First-principles data

Calculations on the gas-phase protolysis ScHBr2 + H2 → ScH2Br + HBr with ωB97X-D3(BJ) yield a reaction entropy ΔSr (298 K, 1 bar) of 23.8 J/(mol K) and a change in zero-point energy on reaction of -0.5 kJ mol⁻¹.

With ωB97X-D3(BJ), we obtain for the gas-phase proton-transfer reaction Rh(CH3O)F5 + CH3OH → Rh(CH3O)2F4 + HF (remark: spin-contaminated; a ground state's spin is unsure) a reaction entropy ΔSr (298 K, 1 bar) of -29.7 J/(mol K) and a change in zero-point energy on reaction of -9.7 kJ mol⁻¹.

With ωB97X-D3(BJ), we obtain for the gas-phase proton-transfer reaction SiHF2N(CH3)2 + HF → SiF3N(CH3)2 + H2 a reaction entropy ΔSr (298 K, 1 bar) of -34.6 J/(mol K) and a change in zero-point energy on reaction of -12.5 kJ mol⁻¹.

Calculations on the ligand-exchange pathway from NiHCl + BH3 to NiH2 + BH2Cl in the gas phase with ωB97X-D3(BJ) (remark: a ground state's spin is unsure) yield a reaction entropy ΔSr (298 K, 1 bar) of 1.9 J/(mol K) and a change in zero-point energy on reaction of -3.7 kJ mol⁻¹.

With ωB97X-D3(BJ), we obtain for the gas-phase protolysis Ni(CH2CHCH2)2 + CH3CH2OH → Ni(CH2CHCH2)(CH3CH2O) + CH3CHCH2 a reaction entropy ΔSr (298 K, 1 bar) of 31.5 J/(mol K) and a change in zero-point energy on reaction of -2.1 kJ mol⁻¹.

Calculations on the gas-phase protolysis Ru(MeCp)2 + HCl → Ru(MeCp)Cl + MeCpH (MeCpH: 1-methylcyclopentadiene) with ωB97X-D3(BJ) yield a reaction entropy ΔSr (298 K, 1 bar) of 74.5 J/(mol K) and a change in zero-point energy on reaction of 5.7 kJ mol⁻¹.

With ωB97X-D3(BJ), we obtain for the gas-phase oxidative addition CoCl2 + CH3OH → CoH(CH3O)Cl2 (remark: a species has a lower, rearranged form; a species is a high-lying doublet, not what would really form) a reaction entropy ΔSr (298 K, 1 bar) of -141.2 J/(mol K) and a change in zero-point energy on reaction of -4.2 kJ mol⁻¹.

With ωB97X-D3(BJ), we obtain for the gas-phase proton-transfer reaction GeH3NH2 + NH3 → GeH2(NH2)2 + H2 a reaction entropy ΔSr (298 K, 1 bar) of -29.6 J/(mol K) and a change in zero-point energy on reaction of -14.6 kJ mol⁻¹.